Computed values

When a shorted capacitor with a tetragonal PbTiO$_3$ (001) ferroelectric layer (P4mm) on SrRuO$_3$(001) with SrO termination and under Al(001) (17 cation planes thick, ending in TiO2, cubic perovskite SrRuO3 and fcc Al strained to fit the film, abrupt single-domain model, polarized away from the top interface, reached by spontaneous reversal from the opposite polarity) is calculated with r²SCAN+rVV10 (remark: not checked against measurements), the mean out-of-plane polar cation-anion offset in the bulk is 0.41 Å. When a short-circuited TiN(111)/Al$_{0.67}$Sc$_{0.33}$N(0001)/TiN(111) capacitor with a wurtzite film and Ti-terminated electrodes (8 cation planes thick, ordered alloy with zigzag chains of the rarer cation, rock-salt TiN strained to fit the film, abrupt single-domain model, with Ru in place of the metal of the electrode's first plane at its top interface, polarized toward the top interface) is calculated with r²SCAN+rVV10 (remark: not checked against measurements), the mean out-of-plane polar cation-anion offset in the bulk is 0.50 Å. We ran r²SCAN+rVV10 on a short-circuited Ru(0001)/Hf$_{0.5}$Zr$_{0.5}$O$_2$(111)/Ru(0001) capacitor with a polar Pca2_1 film (6 cation planes thick, ordered alloy, hcp Ru strained to fit the film, abrupt single-domain model, polarization counted from cubic fluorite, with Ta in place of the metal of the electrode's first plane at its top interface, polarized away from the top interface) (remark: not checked against measurements) and found that its mean out-of-plane polar cation-anion offset in the bulk is 0.17 Å. We ran r²SCAN+rVV10 on a short-circuited metal-ferroelectric-metal capacitor with (001)-oriented Pca21 Hf$_{0.5}$Zr$_{0.5}$O$_2$ and TiC(110) electrodes (8 cation planes thick, ordered alloy, rock-salt TiC strained to fit the film, single domain, polarization counted from cubic fluorite) (remark: not checked against measurements) and found that its mean out-of-plane polar cation-anion offset in the bulk is 0.29 Å.